First-principles data

With HSE, we obtain for orthorhombic LuTiNO₂ (I2₁2₁2₁) (on the lattice of LaTiNO2) a computed band gap of 2.5 eV.
Calculations on cubic NaTl₂AlF₆ (Fm3̄m) with HSE yield a computed band gap of 5.7 eV.
With r²SCAN, we obtain for tetragonal RuCoNiAl₃ (P4mm) (+2% biaxial strain in the (001) plane, other dimensions held) a computed band gap of 0.0 eV.
With MACE-MPA-0 (machine-learned potential), we obtain for NiB (Cmcm) (+2.25% shear strain between [100] and [010]) (remark: without LO-TO splitting) a top optical phonon of 694 cm-1.
Calculations on Mo5RuCuAl (Pmm2) with PET-OMat-S (machine-learned potential) (remark: without LO-TO splitting) yield a top optical phonon of 359 cm-1.
With r2SCAN+rVV10, we obtain for Co5NiPt3 (P31m) an energy of formation of 0.0 eV/atom.
With PBEsol+D3(BJ), we obtain for CsSrGaCl6 (P312) a mean electron mass of 0.83 m_e.
Calculations on cubic Hg₇Sn (Fm3̄m) with r²SCAN yield an energy of formation of 0.1 eV/atom.
With r²SCAN, we obtain for tetragonal LaRu₂SiAs (I4mm) (+0.5% biaxial strain in the (001) plane) a density of states within about 0.2 eV of the Fermi level of 0.417 states/eV per atom, an energy relative to the unstrained cell of 0.838 meV/atom and a mean in-plane stress, positive in tension of 1.531 GPa.
With r²SCAN, we obtain for rhombohedral TlTaF₆ (R3̄) a static permittivity of 6.
With GGA-PBEsol, we obtain for ZnGaAlS4 (I-4) (remark: without LO-TO splitting) a top optical phonon of 445 cm-1.
With GGA-PBEsol, we obtain for hexagonal CoSe (P6₃/mmc) a density of states within about 0.2 eV of the Fermi level of 0.910 states/eV per atom, a Drude plasma energy (mean over directions) of 5.285 eV, a Drude plasma energy (in the basal plane) of 4.679 eV, a Drude plasma energy (along c) of 6.326 eV, a resistivity times mean free path, ρλ (mean over directions) of 7.767 10⁻¹⁶ Ω m² and a resistivity times mean free path, ρλ (in the basal plane) of 9.395 10⁻¹⁶ Ω m².